According to DFT-HSE06, a freestanding sheet of MoSe<sub>4</sub>Sn (space group No. 8) (2-layer) has a calculated band-gap energy of 0.00 eV. According to HSE12, a (110)-oriented surface of AgBaInP<sub>2</sub> (space group No. 12) (8.1 Å thick film) (remark: doubtful: it includes the strain energy of another functional's geometry) has an E<sub>surf</sub> of 0.53 J m-2.